Computed values

With PBEsol, we obtain for In4PAsSb2 in I-42m, tetragonal an E − E(P-4m2 ordering) of -6.254 meV per atom.
With HSE06, we obtain for CsK3S2 in I-42d an E − E(P-4m2 ordering) of -3.947 meV per atom.